Calculated properties

| crystal | case | theory | remark | result |
|---|---|---|---|---|
| P42/nmc-phase ZrO2 whose cation sites are 6.25% Ga and whose O sites are 1.56% vacant, the vacancies compensating the dopant | film constrained in plane to the (111) net of the polar phase, biaxially strained by +1%, own lowest-energy orientation, alloy modeled by one Zr30Ga2O63 SQS | r2SCAN+rVV10 | - | ECN(Ga) 4.0; average bond length lav of Ga 1.898 Å; ECN(Zr) 6.4; average bond length lav of Zr 2.144 Å; ECN(O) 3.1; average bond length lav of O 2.126 Å |
| cubic zinc-blende Ga0.75Sc0.25N with 8.33% of the cations substituted by Y | fully relaxed, single Ga32Sc12Y4N48 SQS | r2SCAN+rVV10 | - | ECN(Ga) 4.0; average bond length lav of Ga 1.967 Å; ECN(Sc) 4.0; average bond length lav of Sc 2.075 Å; ECN(Y) 4.0; average bond length lav of Y 2.208 Å |
| GaN:Be,O (rock salt, Be cation fraction 8.33%, O anion fraction 8.33%) | fully relaxed, single Ga44Be4N44O4 SQS | r2SCAN+rVV10 | - | ECN(Ga) 5.9; average bond length lav of Ga 2.093 Å; ECN(Be) 3.0; average bond length lav of Be 1.715 Å; ECN(N) 5.4; average bond length lav of N 2.054 Å |
| Ca and Zr co-doped wurtzite GaN (12.5% and 12.5% of cation sites, respectively) | fully relaxed, single Ga36Ca6Zr6N48 SQS | r2SCAN+rVV10 | - | ECN(Ga) 3.9; average bond length lav of Ga 1.958 Å; ECN(Zr) 4.0; average bond length lav of Zr 2.070 Å; ECN(Ca) 4.0; average bond length lav of Ca 2.276 Å |
| zinc blende GaN with Zn on 4.17% of the cation sites and Si on 4.17% of the cation sites | stress-free, one quasi-random Ga44Zn2Si2N48 cell | r2SCAN+rVV10 | - | ECN(Ga) 4.0; average bond length lav of Ga 1.942 Å; ECN(Si) 4.0; average bond length lav of Si 1.774 Å; ECN(Zn) 4.0; average bond length lav of Zn 2.009 Å |
| gallium and niobium co-doped ZrO2, antipolar orthorhombic phase (Pbca), at 12.5% and 12.5% of cation sites, respectively | fully relaxed, single Zr24Ga4Nb4O64 SQS | r2SCAN+rVV10 | - | ECN(Ga) 5.6; average bond length lav of Ga 2.033 Å; ECN(Zr) 6.8; average bond length lav of Zr 2.142 Å; ECN(Nb) 6.6; average bond length lav of Nb 2.045 Å |
| La-doped layered hexagonal GaN (33.3% of cation sites, layers held flat) | lattice-matched in plane to wurtzite (0001), biaxially strained by 0%, one SQS supercell (Ga32La16N48) | r2SCAN+rVV10 | - | ECN(Ga) 3.3; average bond length lav of Ga 1.920 Å; ECN(La) 4.1; average bond length lav of La 2.400 Å; ECN(N) 2.5; average bond length lav of N 1.938 Å |
| wurtzite GaN with Nd on 33.3% of the cation sites | stress-free, one quasi-random Ga32Nd16N48 cell | r2SCAN+rVV10 | - | ECN(Ga) 3.9; average bond length lav of Ga 1.978 Å; ECN(Nd) 4.0; average bond length lav of Nd 2.322 Å; ECN(N) 3.3; average bond length lav of N 2.023 Å |
| rock salt GaN with Mg on 12.5% of the cation sites and compensating vacancies on 4.17% of the N sites | stress-free, one quasi-random Ga42Mg6N46 cell | r2SCAN+rVV10 | - | ECN(Ga) 5.5; average bond length lav of Ga 2.086 Å; ECN(Mg) 5.8; average bond length lav of Mg 2.193 Å; ECN(N) 5.7; average bond length lav of N 2.095 Å |
| Zn and Ge co-doped wurtzite GaN (16.7% and 16.7% of cation sites, respectively) | fully relaxed, single Ga32Zn8Ge8N48 SQS | r2SCAN+rVV10 | - | ECN(Ga) 3.9; average bond length lav of Ga 1.940 Å; ECN(Zn) 3.9; average bond length lav of Zn 2.012 Å; ECN(Ge) 3.9; average bond length lav of Ge 1.875 Å |
| zinc blende GaN with Mg on 16.7% of the cation sites and Ti on 16.7% of the cation sites | stress-free, one quasi-random Ga32Mg8Ti8N48 cell | r2SCAN+rVV10 | - | ECN(Ga) 3.9; average bond length lav of Ga 1.949 Å; ECN(Ti) 4.0; average bond length lav of Ti 1.923 Å; ECN(Mg) 4.0; average bond length lav of Mg 2.050 Å |
| layered hexagonal (held flat) GaN with Be on 2.08% of the cation sites and O on 2.08% of the anion sites | stress-free, one quasi-random Ga47BeN47O cell | r2SCAN+rVV10 | - | ECN(Ga) 3.5; average bond length lav of Ga 1.930 Å; ECN(Be) 3.0; average bond length lav of Be 1.712 Å; ECN(N) 3.4; average bond length lav of N 1.924 Å |
| w-GaN:Gd with Gd at 8.33% of cation sites | (0001)-oriented film at -1% biaxial strain, single Ga44Gd4N48 special quasirandom structure | r2SCAN+rVV10 | - | ECN(Ga) 4.0; average bond length lav of Ga 1.944 Å; ECN(Gd) 4.0; average bond length lav of Gd 2.217 Å; ECN(N) 3.8; average bond length lav of N 1.952 Å |
| Li and Ti co-doped wurtzite GaN (4.17% and 8.33% of cation sites, respectively) | fully relaxed, single Ga42Ti4Li2N48 SQS | r2SCAN+rVV10 | - | ECN(Ga) 4.0; average bond length lav of Ga 1.944 Å; ECN(Ti) 4.0; average bond length lav of Ti 1.923 Å; ECN(Li) 3.8; average bond length lav of Li 2.017 Å |
| Hf0.5Zr0.5O2 + 12.5 at.% Ga (cation basis), orthorhombic Pbca, antipolar, with 3.12% of O sites empty to balance the dopant charge | fully relaxed, single Hf14Zr14Ga4O62 SQS | r2SCAN+rVV10 | - | ECN(Ga) 5.5; average bond length lav of Ga 2.005 Å; ECN(Hf) 6.5; average bond length lav of Hf 2.116 Å; ECN(Zr) 6.7; average bond length lav of Zr 2.144 Å |
| Hf0.75Zr0.25O2 with the monoclinic P21/c structure, Ga acceptors on 6.25% of the cation sublattice, O-site vacancies (1.56%) providing charge compensation | fully relaxed, single Hf23Zr7Ga2O63 SQS | r2SCAN+rVV10 | - | ECN(Ga) 5.2; average bond length lav of Ga 1.989 Å; ECN(Hf) 6.6; average bond length lav of Hf 2.122 Å; ECN(Zr) 6.5; average bond length lav of Zr 2.125 Å |
| polar orthorhombic (Pca21) HfO2 with Ga on 18.8% of the cation sites and compensating vacancies on 4.69% of the O sites | fully relaxed, single Hf26Ga6O61 SQS | r2SCAN+rVV10 | - | ECN(Ga) 4.7; average bond length lav of Ga 1.937 Å; ECN(Hf) 6.4; average bond length lav of Hf 2.115 Å; ECN(O) 3.2; average bond length lav of O 2.082 Å |
| Zn and Ti co-doped wurtzite GaN (8.33% and 8.33% of cation sites, respectively) | (0001)-oriented film at -2% biaxial strain, single Ga40Zn4Ti4N48 special quasirandom structure | r2SCAN+rVV10 | - | ECN(Ga) 4.0; average bond length lav of Ga 1.925 Å; ECN(Zn) 4.0; average bond length lav of Zn 1.999 Å; ECN(Ti) 4.0; average bond length lav of Ti 1.913 Å |
| cubic zinc-blende GaN with 33.3% of the cations substituted by Gd | fully relaxed, single Ga32Gd16N48 SQS | r2SCAN+rVV10 | - | ECN(Ga) 4.0; average bond length lav of Ga 1.974 Å; ECN(Gd) 4.0; average bond length lav of Gd 2.257 Å; ECN(N) 3.5; average bond length lav of N 2.022 Å |
| Mg and Mo co-doped wurtzite GaN (12.5% and 4.17% of cation sites, respectively) | fully relaxed, single Ga40Mg6Mo2N48 SQS | r2SCAN+rVV10 | - | ECN(Ga) 3.9; average bond length lav of Ga 1.943 Å; ECN(Mg) 3.9; average bond length lav of Mg 2.047 Å; ECN(Mo) 3.9; average bond length lav of Mo 1.870 Å |
| GaN:Mg,O (rock salt, Mg cation fraction 4.17%, O anion fraction 4.17%) | fully relaxed, single Ga46Mg2N46O2 SQS | r2SCAN+rVV10 | - | ECN(Ga) 6.0; average bond length lav of Ga 2.103 Å; ECN(Mg) 6.0; average bond length lav of Mg 2.160 Å; ECN(O) 6.0; average bond length lav of O 2.157 Å |
| Ca and Zr co-doped wurtzite GaN (25% and 25% of cation sites, respectively) | fully relaxed, single Ga24Ca12Zr12N48 SQS | r2SCAN+rVV10 | - | ECN(Ga) 3.9; average bond length lav of Ga 1.971 Å; ECN(Ca) 4.0; average bond length lav of Ca 2.320 Å; ECN(Zr) 3.8; average bond length lav of Zr 2.069 Å |
| rock salt GaN with Zn on 25% of the cation sites and Hf on 25% of the cation sites | stress-free, one quasi-random Ga24Zn12Hf12N48 cell | r2SCAN+rVV10 | - | ECN(Ga) 5.7; average bond length lav of Ga 2.122 Å; ECN(Hf) 5.9; average bond length lav of Hf 2.177 Å; ECN(Zn) 5.7; average bond length lav of Zn 2.214 Å |
| rock salt GaN with Ca on 12.5% of the cation sites and Hf on 12.5% of the cation sites | stress-free, one quasi-random Ga36Ca6Hf6N48 cell | r2SCAN+rVV10 | - | ECN(Ga) 4.3; average bond length lav of Ga 2.027 Å; ECN(Hf) 5.5; average bond length lav of Hf 2.183 Å; ECN(Ca) 5.7; average bond length lav of Ca 2.413 Å |
| Lu-doped layered hexagonal GaN (8.33% of cation sites, layers held flat) | lattice-matched in plane to wurtzite (0001), biaxially strained by +2%, one SQS supercell (Ga44Lu4N48) | r2SCAN+rVV10 | - | ECN(Ga) 3.2; average bond length lav of Ga 1.893 Å; ECN(Lu) 4.4; average bond length lav of Lu 2.155 Å; ECN(N) 3.1; average bond length lav of N 1.902 Å |
| wurtzite GaN with Ca on 16.7% of the cation sites and Si on 16.7% of the cation sites | (0001) film at +2% biaxial strain, one quasi-random Ga32Ca8Si8N48 cell | r2SCAN+rVV10 | - | ECN(Ga) 3.8; average bond length lav of Ga 1.960 Å; ECN(Ca) 4.1; average bond length lav of Ca 2.284 Å; ECN(Si) 3.8; average bond length lav of Si 1.786 Å |
| La-doped layered hexagonal GaN (16.7% of cation sites, layers held flat) | lattice-matched in plane to wurtzite (0001), biaxially strained by +2%, one SQS supercell (Ga40La8N48) | r2SCAN+rVV10 | - | ECN(Ga) 3.4; average bond length lav of Ga 1.922 Å; ECN(La) 4.2; average bond length lav of La 2.356 Å; ECN(N) 2.9; average bond length lav of N 1.925 Å |
| Ca and Ti co-doped wurtzite GaN (8.33% and 8.33% of cation sites, respectively) | (0001)-oriented film at -2% biaxial strain, single Ga40Ca4Ti4N48 special quasirandom structure | r2SCAN+rVV10 | - | ECN(Ga) 3.9; average bond length lav of Ga 1.932 Å; ECN(Ca) 4.0; average bond length lav of Ca 2.234 Å; ECN(Ti) 3.9; average bond length lav of Ti 1.926 Å |
| cubic zinc-blende GaN with 16.7% of the cations substituted by Er | fully relaxed, single Ga40Er8N48 SQS | r2SCAN+rVV10 | - | ECN(Ga) 4.0; average bond length lav of Ga 1.959 Å; ECN(Er) 4.0; average bond length lav of Er 2.188 Å; ECN(N) 3.8; average bond length lav of N 1.979 Å |
| anatase TiO2 supercell of 8 formula units with 2 Ga and 1 Mo substituting for Ti | lowest-energy arrangement identified, zero stress, space group Cm (No. 8) | r2SCAN+rVV10 | not checked against measurements | effective co-ordination number of gallium 5.9; largest Ga displacement magnitude u_max from ideal positions 0.05 Å; mean distance between molybdenum and its coordinating neighbours 1.901 Å; d_min of Mo bonds 1.865 Å; effective co-ordination number of molybdenum 5.9; largest Mo displacement magnitude u_max from ideal positions 0.02 Å |
| Zn and Mo co-doped wurtzite GaN (25% and 8.33% of cation sites, respectively) | fully relaxed, single Ga32Zn12Mo4N48 SQS | r2SCAN+rVV10 | - | ECN(Ga) 3.8; average bond length lav of Ga 1.940 Å; ECN(Mo) 3.9; average bond length lav of Mo 1.869 Å; ECN(Zn) 3.7; average bond length lav of Zn 2.008 Å |
| w-GaN:In with In at 33.3% of cation sites | (0001)-oriented film at 0% biaxial strain, single Ga32In16N48 special quasirandom structure | r2SCAN+rVV10 | - | ECN(Ga) 4.0; average bond length lav of Ga 1.960 Å; ECN(In) 4.0; average bond length lav of In 2.130 Å; ECN(N) 3.8; average bond length lav of N 2.000 Å |